DFT results

formula	symmetry	case	theory	remark	result
VTa$_{4}$NbC$_{6}$	P-3m1	neutral v$_\text{V}$ center, 48-atom host supercell	DFT-r2SCAN	-	average DOS within approximately ±0.4 eV of the Fermi level 0.333 states/eV per atom
Mo$_{4}$AlGeC$_{2}$	P-6m2	Pb$_\text{Ge}$ center, 1-in-4 replacement	r2SCAN-L	-	average DOS within approximately ±0.4 eV of the Fermi level 0.607 states/eV per atom
ordered PtSe$_{1.6}$Te$_{0.4}$	P-3m1	neutral V$_\text{Se}$ center (site 4 of 4), 45-atom host supercell	HSEsol	-	average DOS within approximately ±0.4 eV of the Fermi level 0.246 states/eV per atom
Ti$_{2}$PtSi$_{2}$	P4/mbm	neutral Ti$_\text{Pt}$ center, 30-atom host supercell	DFT-HSE06	-	average DOS within approximately ±0.4 eV of the Fermi level 0.394 states/eV per atom
Sr$_{2}$Pd$_{4}$Zn$_{3}$Al	P-4m2	Tl$_\text{Al}$ center, 1-in-4 replacement	DFT-PBEsol	-	average DOS within approximately ±0.4 eV of the Fermi level 0.400 states/eV per atom
Ti$_{6}$FeIn$_{2}$	P-62m	neutral Fe$_\text{In}$ center, 27-atom host supercell	DFT (LDA)	-	average DOS within approximately ±0.4 eV of the Fermi level 1.327 states/eV per atom
YScZn$_{6}$	P4/mmm	neutral V$_\text{Zn}$ center (next to 2 Sc, 4 Y and 8 Zn), 32-atom host supercell	HSE03	-	average DOS within approximately ±0.4 eV of the Fermi level 0.283 states/eV per atom
NbMoS$_{3}$Se	P1	-	vdW-DF	-	average DOS within approximately ±0.4 eV of the Fermi level 0.528 states/eV per atom
IrPtCuAl	F-43m	neutral Ir vacancy, 32-atom cell	rev-vdW-DF2	-	average DOS within approximately ±0.4 eV of the Fermi level 0.412 states/eV per atom
ZrFe$_{5}$Ga$_{7}$	C2	-	r2SCAN+rVV10	-	average DOS within approximately ±0.4 eV of the Fermi level 0.445 states/eV per atom; DOS spin polarization near E$_{F}$ -20.44 %; maximum site-projected spin moment 2.717 Bohr magnetons
CdAuSn	F-43m	-	DFT-PBEsol	-	average DOS within approximately ±0.4 eV of the Fermi level 0.329 states/eV per atom
Pt$_{3}$Cu	Cmmm	neutral V$_\text{Cu}$ center, 32-atom host supercell	OFR2	-	average DOS within approximately ±0.4 eV of the Fermi level 1.014 states/eV per atom
D022 TaAl3	I4/mmm	Ti substituting for Al (site 1 of 2), 1 in 27	SCAN	-	average DOS within approximately ±0.4 eV of the Fermi level 0.226 states/eV per atom
Heusler HfCo$_{2}$Sn	Fm-3m	-	DFT-PBEsol	-	average DOS within approximately ±0.4 eV of the Fermi level 0.562 states/eV per atom; maximum site-projected spin moment 1.033 Bohr magnetons
HfNi$_{4}$Al$_{3}$	R-3m	Ge$_\text{Al}$ center (8-fold site), 1-in-12 replacement	DFT-PBEsol	-	average DOS within approximately ±0.4 eV of the Fermi level 0.541 states/eV per atom
La$_{2}$Pd$_{2}$PAsO$_{2}$	P4mm	neutral V$_\text{La}$ center (site 1 of 2), 32-atom host supercell	optB86b-vdW	-	average DOS within approximately ±0.4 eV of the Fermi level 0.342 states/eV per atom
Ti$_{3}$TaAl$_{2}$N$_{2}$	P3m1	neutral V$_\text{Al}$ center (next to 6 Al and 6 Ti), 32-atom host supercell	DFT-HSE06	-	average DOS within approximately ±0.4 eV of the Fermi level 0.384 states/eV per atom
Ba2SrCa	Cm	-	DFT-PBEsol	-	average DOS within approximately ±0.4 eV of the Fermi level 1.480 states/eV per atom
Y$_{6}$InTe$_{5}$	C2/m	-	DFT-PBEsol	-	average DOS within approximately ±0.4 eV of the Fermi level 0.423 states/eV per atom
Sc$_{5}$SiTe$_{5}$	P-1	neutral Sc$_\text{Te}$ center (site 1 of 3), 33-atom host supercell	DFT-r2SCAN	-	average DOS within approximately ±0.4 eV of the Fermi level 0.469 states/eV per atom
RuTiZr$_2$N$_4$	P2$_1$/m	-	DFT-r2SCAN	-	average DOS within approximately ±0.4 eV of the Fermi level 0.251 states/eV per atom
Y$_{3}$RhAl$_{3}$Sn$_{2}$	P31m	neutral Al$_\text{Y}$ center, 27-atom host supercell	DFT-PBEsol	-	average DOS within approximately ±0.4 eV of the Fermi level 0.375 states/eV per atom
GeSi8C	R3m	Ga substituting for Si (site 1 of 8), 1 in 32	TM	-	average DOS within approximately ±0.4 eV of the Fermi level 0.102 states/eV per atom
Pt3Se4	I41/amd	-	DFT-HSE06	-	average DOS within approximately ±0.4 eV of the Fermi level 0.197 states/eV per atom
1T-PtSe2	P-3m1	-	DFT-PBEsol	doubtful	average DOS within approximately ±0.4 eV of the Fermi level 0.261 states/eV per atom
Co$_{2}$NiCu$_{3}$Al$_{6}$	Cm	Pd$_\text{Cu}$ center (site 2 of 3), 1-in-9 replacement	AM05	-	average DOS within approximately ±0.4 eV of the Fermi level 0.387 states/eV per atom; DOS spin polarization near E$_{F}$ -0.41 %
MgLa$_{2}$Cu$_{4}$Si$_{3}$	P-4m2	In$_\text{Mg}$ center, 1-in-4 replacement	BEEF-vdW	-	average DOS within approximately ±0.4 eV of the Fermi level 0.422 states/eV per atom
TaWMo6	P4/mmm	neutral Ta-on-Mo antisite (site 3 of 3), 32-atom cell	r2SCAN+SOC	-	average DOS within approximately ±0.4 eV of the Fermi level 0.447 states/eV per atom
ordered W$_{0.5}$Mo$_{0.5}$Te$_{2}$	Pmn2$_{1}$	As$_\text{Te}$ center (site 1 of 4), 12.5% As doping	TPSS	-	average DOS within approximately ±0.4 eV of the Fermi level 0.358 states/eV per atom
ordered Sr$_{0.5}$Ca$_{0.5}$Bi$_{3}$	P4/mmm	Cd$_\text{Bi}$ center (next to 8 Bi and 4 Sr), 1-in-24 replacement	HISS	doubtful	average DOS within approximately ±0.4 eV of the Fermi level 0.441 states/eV per atom
Mg$_{5}$AgZn$_{2}$	Fmmm	Al$_\text{Zn}$ center, 1-in-8 replacement	DFT-PBEsol	-	average DOS within approximately ±0.4 eV of the Fermi level 0.339 states/eV per atom
YScSb$_{2}$	R-3m	Ge$_\text{Sb}$ center, 1-in-14 replacement	r2SCAN+SOC	-	average DOS within approximately ±0.4 eV of the Fermi level 0.173 states/eV per atom